Simulation summary

crystal & case & functional & remark & result \\
\hline
O-vacancy defect near the interface of an amorphous SiO₂ film on amorphous InGaZnO₄ & within non-crystalline InGaZnO₄, 6.3 Å from interface no. 2 & TASK & one site in one model; the glass itself may hold the carrier; an unsure charge correction; a lower structure may be missing; the same calculation in HSE06 missed its lab check & ε(+2/0) − E_VBM, a-InGaZnO₄ 2.35 eV \\
N_O + F near the interface of amorphous Al₂O₃ on amorphous InGaZnO₄ & within non-crystalline InGaZnO₄, 6.5 Å from interface no. 1 & HISS & one site in one model; a metastable level in HSE06; the glass itself may hold the carrier; includes a wider rearrangement of the stack; an unsure charge correction; its depth differs with its charge; the same calculation in HSE06 missed its lab check & ε(+4/+3) − E_VBM, a-InGaZnO₄ 2.93 eV \\